Calculated properties

Task: estimate the r2SCAN+rVV10 result for Mn$_{3}$Cl$_{8}$ (P2).
Answer: total magnetic moment per atom 0.27 μB per atom

Q: What does r²SCAN give for BeB$_{2}$ (Cmcm)?
A: The total magnetic moment per atom is 0.00 μB per atom.